DFT results

* rutile SnO2 in P42/mnm, Ga on Sn's site next to a vacancy of O, charge +2, spin 1/2, about Cs symmetry, nucleus: O with 1 Ga at 1.96 Å and 2 Sn at 2.11 Å, 2.74 Å from the atom with the most spin, mean of 2 alike: PBEsol on HSE06 geometries Fermi contact hyperfine coupling a$_{iso}$ of ¹⁷O -2.74 MHz, anisotropic part b of the ¹⁷O hyperfine interaction (A∥ = a$_{iso}$ + 2b) -9.39 MHz, C$_{Q}$(¹⁷O) 5.69 MHz, Voronoi spin population of the atom 0.060 electrons
* niobium disilicide in P6$_{2}$22, C bound to the Nb vacancy: PBEsol on rescaled r2SCAN geometries (remark: not checked against measurements) log10 of the vacancy concentration per host atom required to trap 50% of the C at 100 °C -12.8, log10 of the vacancy concentration per host atom required to trap 50% of the C at 400 °C -7.5, log10 of the vacancy concentration per host atom required to trap 50% of the C at 800 °C -5.1
* O + Al(C$_{2}$H$_{5}$)$_{3}$ → OH + Al(C$_{2}$H$_{4}$)(C$_{2}$H$_{5}$)$_{2}$ (abstraction, gas phase): ωB97X-D3(BJ) activation entropy ΔS‡ at 298 K and 1 bar (triplet pathway, relative to isolated reactants) -122.7 J/(mol K), ZPE correction to ΔH‡ (triplet surface, relative to separated reactants) -14.0 kJ/mol
* the reaction Co(iPr-dad)2* → Co(CH3CH(CH3)NCHCNCH(CH3)CH3)(iPr-dad)* + H* on Co/Si-terminated CoSi(100) precovered with 10.2 H per nm², 1.56 nm² cell, iPr-dad: 1,4-diisopropyl-1,4-diazabutadiene: RPBE//rev-vdW-DF2 (remark: it binds differently on the clean surface) transition-state destabilization relative to the clean surface, both energies referenced to the gas (positive = less stable) 1.58 eV